Formula & Symmetry & System & Functional & Remark & Result \\
\hline
BaAu2SiTe3Se & P1 & +0.8% uniaxial strain along [100] & evGW0@r2SCAN & - & computed band gap 1.70 eV \\
Tl$_2$SiCl$_6$ & No. 225 & - & LDA & without LO-TO splitting & highest zone-center phonon 421 cm⁻¹ \\
boron monosulfide & No. 42 & - & PET-MAD-S 1.6+D3(BJ) (machine-learned potential) & - & volume 13.7 Å³ per atom \\
ScGaN$_2$ & No. 8 & - & HSE06 & - & computed band gap 3.01 eV \\